Formula  Case  Method  Result
SiH2I2 + BH3 → SiH3I + BH2I ligand-exchange transition state in the gas phase  via the spin-singlet route  ωB97X-D3(BJ)  bond-forming B···I distance 2.30 Å; Mayer bond order of the incipient B···I bond 0.77
the gas-phase protolysis BBr3 + HI → BBr2I + HBr  -  ωB97X-D3(BJ)  length of the newly formed B–I bond in the first product 2.10 Å; Mayer bond index for the B-I bond formed in the first product 1.35; net atomic charge of B in the first product by Hirshfeld partitioning 0.06 e; r(H–Br) for the bond formed in the second product 1.42 Å; Mayer bond order of the new H-Br bond in the second product 0.99